DFT results

Formula & Symmetry & Case & Method & Remark & Result \\
\hline
rutile TiO$_2$ & P4$_2$/mnm & $\mathrm{V_{O}}$–$\mathrm{Mg_{Ti}}$ complex, charge -1, spin 1/2, about C1 symmetry, nucleus: Ti with 6 O at 1.97 to 2.05 Å, with the most spin & r²SCAN on HSE06 geometries & hardly checked against measurements for such a metal; much of the isotropic part may be the PAW potential's error; the orbital term is left out, and may be large; in a test radical the isotropic part was over 25% off the all-electron value & isotropic part of the ⁴⁷Ti hyperfine tensor 8.23 MHz \\
orthorhombic HfO$_2$ & Pca2$_1$ & $\mathrm{Ti_{Hf}}$–$\mathrm{C_{O}}$ complex, charge -1, spin 1/2, on the O site with 3 Hf at a mean 2.10 Å, about C1 symmetry, nucleus: Ti with 1 C at 1.89 Å and 6 O at 2.07 to 2.38 Å, part of the defect, 1.89 Å from the atom with the most spin & r²SCAN on HSE06 geometries & transition-metal guests' couplings missed their lab check; this charge is never the stable one; much of the isotropic part may be the PAW potential's error; the electron may be partly the host's own; the orbital term is left out, and may be large; in a test radical the isotropic part was over 25% off the all-electron value & isotropic part of the ⁴⁷Ti hyperfine tensor -1.27 MHz \\
hafnon (HfSiO$_4$) & - & $\mathrm{Ti_{Hf}}$ center, charge -2, spin 1, about Cs symmetry, nucleus: Ti with 8 O at 2.12 to 2.71 Å, part of the defect and with the most spin & DD-PBE0 on HSE06 geometries & transition-metal guests' couplings missed their lab check; much of the isotropic part may be the PAW potential's error; the orbital term is left out, and may be large & isotropic part of the ⁴⁷Ti hyperfine tensor 44.8 MHz \\
w-AlN & - & $\mathrm{Ti_{Al}}$–$\mathrm{Ca_{Al}}$ complex, charge +1, spin 1/2, about C1 symmetry, nucleus: Ti with 4 N at 1.85 to 1.93 Å, part of the defect, 4.76 Å from the atom with the most spin & HSE06 & transition-metal guests' couplings missed their lab check & isotropic part of the ⁴⁷Ti hyperfine tensor 0.00 MHz; dipolar hyperfine constant T for ⁴⁷Ti (A∥ = a$_{iso}$ + 2T) -0.04 MHz \\
antiferrodistortive SrTiO$_3$ & - & $\mathrm{Ag_{Ti}}$ center, charge -2, spin 1/2, about Ci symmetry, nucleus: Ti with 6 O at 1.80 to 2.02 Å, 3.89 Å from the atom with the most spin, mean of 2 alike & DD-PBE0 on HSE06 geometries & hardly checked against measurements for such a metal; some of the distortion may be the host's own & isotropic part of the ⁴⁷Ti hyperfine tensor -3.91 MHz; dipolar hyperfine constant T for ⁴⁷Ti (A∥ = a$_{iso}$ + 2T) -0.92 MHz \\